With ωB97M-V/SMD//B3LYP-D4, we obtain for the fourth transition state in the aqueous cleavage of the Hf-O bond of Hf(OH)3-OHf(OH)3 (a cluster model of HfO2) by H2O2 (keeping its O-O bond) (3 further explicit waters, etchant at 1 mol/L, a path on which the metal first binds the new group; at this point: Hf-O breaks) a Wiberg bond index of the Hf–O bond to the leaving group of 0.06, an IAO charge on the central Hf atom of 1.73 e and an IAO atomic charge on the departing O atom of -0.82 e.
Calculations on the first transition state for Hf–O bond cleavage in Hf(OH)F2-OHf(OH)3 (HfO2 cluster model) by HCl in water (3 further explicit waters, etchant at 1 mol/L, its parts already together, a path on which the metal first binds the new group; at this point: Hf-Cl forms) with ωB97M-V/SMD//B3LYP-D4 yield a Wiberg bond index of the Hf–O bond to the leaving group of 0.55, an IAO charge on the central Hf atom of 1.88 e, an IAO atomic charge on the departing O atom of -0.81 e and a Wiberg index for the partially formed Hf-Cl bond of 0.14.